Q³ α-cristobalite SiO2(101) surface (4.9 SiOH nm⁻²), band of the umbrella of CH3 bonded to Ga (2 modes per cell) at the reacting site after the step O-SiMe3* + GaMe3 → O-GaMe2* + SiMe4 (earlier: SiMe3(NMe2) binds at O-H and loses NMe2 as HNMe2), A_cell = 1.6 nm² by rev-vdW-DF2 (remark: not checked against measurements; the product may have lower forms) => infrared intensity (per cell, field normal to the surface) 3.5 km/mol